Simulation summary

HISS+SOC predicts that a free-standing 2D crystal of ReSeTe has a calculated widest band gap in the vicinity of the Fermi level of 1.747 eV and a calculated E$_{LUMO}$ − E$_{HOMO}$ of 1.747 eV.
DFT-LDA predicts that arsenic replacing sulfur in zinc-blende CdS (1 in 16) has a ΔE$_{sub}$ of 2.75 eV.
GGA-PBEsol predicts that antimony replacing silver in Ba$_2$AgO$_3$ (space group #71) (1 in 5) has a ΔE$_{sub}$ of -1.72 eV.
GGA-PBEsol gives DyPd2In (space group Fm-3m) a density of states N(E) averaged over approximately E$_F$ ± 0.4 eV of 1.844 states/eV per atom, a spin polarization near the Fermi level of -72.19 % and a maximum local spin moment of 4.688 μ_B.
HSE predicts that WMoSeTe3 (space group P3m1) has a calculated widest band gap in the vicinity of the Fermi level of 0.574 eV and a calculated E$_{LUMO}$ − E$_{HOMO}$ of 0.574 eV.
EAM (force field) predicts that the (010) surface of TaW3 (space group Immm) (9.0 Å film) has a specific surface energy of 2.41 J/m^2.
r²SCAN+SOC gives the (100) surface plane of GaAl$_4$As$_2$Sb$_3$ (space group #119) (8.4 Å film) (remark: doubtful: it includes the strain energy of another functional's geometry) a specific surface energy of 0.66 J/m^2.
mBEEF gives the (100) surface of YZrBi (space group I4/mmm) (8.5 Å film) a density of states N(E) averaged over approximately E$_F$ ± 0.2 eV of 1.338 states/eV per atom.
HSE12s gives the (10$\bar{1}$1) surface plane of PbMn$_2$Cl$_6$ (space group #162) (12.4 Å film) (remark: doubtful: it includes the strain energy of another functional's geometry) a specific surface energy of 0.17 J/m^2.
DFT-LDA predicts that platinum replacing ruthenium in VRuCoSi$_3$ (space group #160) (1 in 4) (remark: doubtful: it includes the strain energy of another functional's geometry) has a ΔE$_{sub}$ of -0.78 eV.
PET-OMAD-S (machine-learned potential) predicts that Nb substituting for Hf (site 1 of 2) in Hf2ZrTaS8 (space group P2/m) (1 in 4) (remark: doubtful: it includes the strain energy of another functional's geometry) has a ΔE$_{sub}$ of 1.86 eV.
PBEsol+DMFT gives MgMnHfSe$_4$ (space group #74) a maximum dynamically screened moment of a d shell in the paramagnetic state of 4.789 μ_B and a highest instantaneous on-site magnetic moment of the d electrons of 4.811 μ_B.